Within r2SCAN with HSE06 band edges, a nitrogen substitutional on oxygen (N_O) in hexagonal Li2O2 [P63/mmc] is found to have a ZPL energy for hole capture by the -1 charge state of 3.13 eV, a Franck–Condon relaxation energy on hole trapping by the -1 charge state of 1.52 eV, a mean energy of the phonons coupled to hole capture by a centre of charge -1 of 77 meV, a lower-bound Huang-Rhys factor for capture of a hole by the defect with charge -1 of 19.7, a classical hole capture barrier from the configuration coordinate diagram (initial charge -1) of 0.42 eV and a luminescence band maximum for radiative capture of a hole by the defect with charge -1 of 1.61 eV.
the rhombohedral O12WY6 (0001) surface [R-3] (outermost layer 3 O, subsurface 3 O and 3 Y, from the bulk band edges) was studied in HSE06, where its ionization potential equals 7.07 eV.
the orthorhombic AlLa3O6 (010) surface [Cmc21] (outermost layer 2 O, subsurface O) was studied in r2SCAN, where its position of filled surface states above the valence band edge equals 0.47 eV, its depth of empty surface states below the conduction band minimum equals 0.48 eV and its tensile surface stress τ averaged over in-plane directions equals 1.9 N/m.
Within r2SCAN+rVV10 with HSE06 band edges, an aluminum monovacancy (V_Al) in tetragonal AlIn2Sb3 [I-4m2] (remark: further charges may be stable) is found to have a ZPL energy for electron capture by the +1 charge state of 0.51 eV, a Franck–Condon shift for electron capture at charge +1 of 0.23 eV, an average phonon energy ⟨ħω⟩ for electron trapping at a defect of charge +1 of 12 meV, a Huang–Rhys factor (lower bound) for electron capture in the +1 charge state of 18.9, a configuration-coordinate crossing-point barrier for electron capture by the +1 charge state of 0.08 eV and a PL peak position for radiative electron capture by the +1 charge state of 0.28 eV.
A nitrogen substitutional on sulfur (N_S) in arsenopyrite AsFeS (in the growth that favours it most) was studied in r2SCAN with HSE06 band edges (remark: further charges may be stable), where its formation energy at the VBM for charge state +2 equals 1.85 eV, its formation energy at the VBM for charge state +1 equals 2.35 eV, its formation energy at the VBM for charge state 0 equals 2.90 eV and its formation energy at the VBM for charge state -1 equals 3.66 eV.
Within r2SCAN+rVV10 with HSE06 band edges, a selenium monovacancy (V_Se) in orthorhombic Cd2Se3Zn [Imm2] (site 2b at 0 0.5 0.72) is found to have a ZPL energy for electron capture by the +1 charge state of 1.07 eV, a Franck–Condon shift for electron capture at charge +1 of 0.79 eV, an average phonon energy ⟨ħω⟩ for electron trapping at a defect of charge +1 of 13 meV, a Huang–Rhys factor (lower bound) for electron capture in the +1 charge state of 61.7 and a configuration-coordinate crossing-point barrier for electron capture by the +1 charge state of 0.02 eV.
Within r2SCAN, a neutral oxygen monovacancy (V_O) in monoclinic HgO4W [C2/c] (site 8f at 0.1 0.09 0.03, O-rich) is found to have a defect formation energy of 3.21 eV.
Within r2SCAN, the CaCu5-type Cu5Sr (10-11) surface (outermost layer Cu, subsurface Cu and Cu) is found to have a work function of 4.21 eV.
Within r2SCAN, the hexagonal Fe3GaGe2 (10-10) surface [P6/mmm] (outermost layer Ge, subsurface 2 Fe) is found to have a work function of 4.48 eV.
monoclinic Cl2I4In2Zr [C2/m] was studied in r2SCAN+rVV10, where its V/N equals 34.9 Å³ per atom.
CaRhSn [P4/nmm] was studied in r2SCAN+rVV10, where its formation energy from the elements equals -0.73 eV atom⁻¹.
The (001) surface of Mg9InBi2 [P4/mmm] (ending in 2 Mg over MgIn) was studied in r2SCAN, where its work function equals 3.78 eV.
the monoclinic CaO2 (110) surface [C2/c] (outermost layer CaO, subsurface 2 O) was studied in r2SCAN, where its γ_surf equals 1.52 J m⁻².
Within r2SCAN, a random alloy of Cu2Mg0.25Mn0.75SiSe4 [Pmn21] is found to have an average Mg–Se bond length of 2.58 Å and an average Mn–Se bond length of 2.55 Å.
Within r2SCAN+rVV10 with HSE06 band edges, hydrogen at an interstitial site (H_i) in triclinic NaP15 [P-1] (in the growth that favours it most) is found to have a defect formation enthalpy with the Fermi energy at midgap of 0.94 eV.
Within r2SCAN, the tetragonal CeCo2Si2 (101) surface [I4/mmm] (outermost layer Si, subsurface Co) is found to have an outward relaxation of surface Si atoms relative to the slab center of -0.02 Å.